Task: estimate the DFT (LDA) result for CsZnInBr4Cl2 (C2) (remark: doubtful: it includes the strain energy of another functional's geometry).
Answer: formation energy from the elements -1.36 eV per atom

Q: What does hybrid DFT (HSE06) give for SnSrLa$_2$O$_6$ (R-3)?
A: The theoretical direct gap E$_g$,dir is 5.885 eV.

Q: What does PET-OMAD-S (machine-learned potential) give for Sn$_7$S$_2$Se$_2$Te$_3$ (C2/m)?
A: The K$_0$ is 47 GPa.

Task: estimate the DFT-PBEsol result for TiRb$_2$Br$_4$I$_2$ (C2/m).
Answer: lowest zone-centre optic mode frequency (negative when imaginary) 12.16 cm⁻¹

Task: estimate the revTPSS result for GeBi2SeTe3 (R3m) (+2.4% biaxial strain in the (11-20) plane) (remark: doubtful: the gap is so narrow that the bands may be crossed or inverted).
Answer: theoretical bandgap energy 0.11 eV

Q: What does hybrid DFT (HSE06) give for rock-salt scandium monosulphide (uniaxial strain ε = +1.2% along [110])?
A: The N(E) within ~0.2 eV of E$_F$ is 0.420 states/eV per atom, the mean carrier speed at the Fermi energy is 9.085 10⁵ m/s, the total energy per atom referenced to zero strain is 1.000 meV/atom and the uniaxial stress (+ tensile, − compressive) is 1.423 GPa.

Task: estimate the DFT (LDA) result for Cu$_5$As (Cmmm).
Answer: N(E) within ~0.2 eV of E$_F$ 0.310 states/eV per atom

Task: estimate the r²SCAN+rVV10+SOC result for Cu$_2$PSe$_4$ (I-42m).
Answer: formation energy from the elements -0.17 eV per atom

Q: What does DFT (r2SCAN) give for SrBaI$_4$ (R-3m)?
A: The static dielectric constant κ is 9.0.

Q: What does hybrid DFT (HSE06) give for CrC (Fm-3m) (remark: without LO-TO splitting)?
A: The maximum zone-center phonon frequency (no LO-TO splitting) is 394 cm⁻¹.

Q: What does r²SCAN+SOC give for Y$_3$LaSb$_2$Se$_2$ (Pm) ((100) biaxial strain, ε = -1.5%)?
A: The N(E) within ~0.2 eV of E$_F$ is 0.398 states/eV per atom, the total energy per atom referenced to zero strain is 4.114 meV/atom and the direction-averaged in-plane stress σ$_{ip}$ (positive for tension) is -1.574 GPa.

Q: What does rVV10 give for Pb3Sb2S4Te2 (R-3m)?
A: The formation energy from the elements is -0.48 eV per atom.

Task: estimate the DFT (LDA) result for InSbGeTe$_4$ (R3m).
Answer: theoretical bandgap energy 0.00 eV

Q: What does HSE12s+SOC give for Ti$_4$C$_2$AsSe (P-6m2)?
A: The theoretical bandgap energy is 0.00 eV.

Q: What does DFT (r2SCAN) give for PbCo$_2$La$_2$Si (P4mm) (fixed La$_2$Co$_2$GeSi cell)?
A: The net magnetization is 0.16 μ_B/atom.

Task: estimate the DFT (r2SCAN) result for InAlS2 (Pnma).
Answer: average electron effective mass 0.33 m0

Q: What does DFT-PBEsol give for BiYNa$_2$O$_4$ (P2/m) (under 2.5 GPa) (remark: doubtful: two programs disagree under PBEsol)?
A: The static dielectric constant κ is 31.3.

Task: estimate the DFT (r2SCAN) result for KPF6 (R-3).
Answer: lattice parameter c 7.026 Å, theoretical density 2.949 g/cm³ and mean NN distance 1.772 Å
In experiments on KPF6 (phase not stated), the density is 2.55 g/cm³ (298 K).

Task: estimate the DFT (r2SCAN) result for Be2Cd3Se2Te3 (Imm2) (at 2 GPa).
Answer: lowest zone-centre optic mode frequency (negative when imaginary) 21.96 cm⁻¹, average high-frequency dielectric constant 6.969 and orientationally averaged refractive index in the long-wavelength limit 2.640

Task: estimate the DFT-PBEsol result for Pd$_2$Pt$_3$ (P-3m1).
Answer: K$_0$ 255 GPa

Q: What does WC give for RbCaH2F (P4/mmm)?
A: The average electron effective mass is 0.48 m0.

Q: What does DFT (r2SCAN) give for CuRuCaSi$_2$ (I-4m2)?
A: The ρλ figure of merit for c-axis transport is 19.04 10⁻¹⁶ Ω m².

Q: What does DFT-PBEsol give for Ti$_4$Si$_3$GeSe$_4$ (I-42m)?
A: The arithmetic mean of the Voigt and Reuss shear moduli is 87.59 GPa, the VRH-averaged elastic modulus E is 212.0 GPa, the C$_{11}$ is 285.4 GPa, the C$_{12}$ is 37.99 GPa, the C$_{13}$ is 74.02 GPa and the C$_{33}$ is 170.3 GPa.

Q: What does SevenNet-l3i5+D3(BJ) (machine-learned potential) give for TiSn$_4$S$_4$Se$_6$ (P3m1) ((0001) biaxial strain, ε = +2.25%) (remark: without LO-TO splitting)?
A: The maximum zone-center phonon frequency (no LO-TO splitting) is 301 cm⁻¹.

Task: estimate the DFT (LDA) result for PdAu (Pmmn) (remark: doubtful).
Answer: mean carrier speed at the Fermi energy 3.094 10⁵ m/s

Task: estimate the DFT-PBEsol result for GaYMgO$_4$ (Imma).
Answer: lowest zone-centre optic mode frequency (negative when imaginary) 66.94 cm⁻¹, average high-frequency dielectric constant 3.973, lattice thermal conductivity (κ$_{xx}$ + κ$_{yy}$ + κ$_{zz}$)/3 at 300 K 6.933 W/(m·K), average lattice thermal conductivity of the isotopically pure crystal at 300 K 6.953 W/(m·K) and orientationally averaged refractive index in the long-wavelength limit 1.993

Task: estimate the DFT-PBEsol result for In$_6$P$_3$As$_2$Sb (P-4m2).
Answer: arithmetic mean of the Voigt and Reuss shear moduli 26.87 GPa, VRH-averaged elastic modulus E 69.80 GPa, C$_{11}$ 98.53 GPa, C$_{12}$ 29.82 GPa, C$_{13}$ 45.65 GPa and C$_{33}$ 81.57 GPa

Task: estimate the DFT (r2SCAN) result for CdPb$_3$STe$_3$ (Amm2).
Answer: volume per atom 33.2 Å³/atom

Q: What does DFT-PBEsol give for GaIn$_3$PSb$_3$ (R3m)?
A: The volume per atom is 30.7 Å³/atom.

Task: estimate the HSE03 result for Ca3AlO (Pm-3m) (-0.5% uniaxial strain along [110]) (remark: doubtful: the k-mesh, or the interpolation on it, may be too coarse).
Answer: total energy per atom referenced to zero strain 0.193 meV/atom and uniaxial stress (+ tensile, − compressive) -0.541 GPa

Q: What does rVV10 give for BiSbS$_3$ (Pmn2$_1$)?
A: The formation energy from the elements is -0.45 eV per atom.

Task: estimate the DFT (r2SCAN) result for GeSi8C (R3m) (at 4 GPa).
Answer: volume per atom 17.8 Å³/atom